1. an O vacancy near the interface of amorphous Al2O3 on amorphous SiO2, 2.6 Å into the amorphous Al2O3 from interface 1, at a site bonded to 3 Al: HSE06 (remark: one site in one model; a metastable level; the glass itself may hold the carrier; not converged with the cell's size; this method missed its lab check; includes rebonding) charge transition level above the a-Al2O3 VBM for -2 → -1, at the fixed geometry of the initial charge state 2.94 eV, reorganization energy in the final charge state, q = -2 → -1 1.98 eV, 1D configuration coordinate offset ΔQ, charge states -1/-2 10.4 amu^½ Å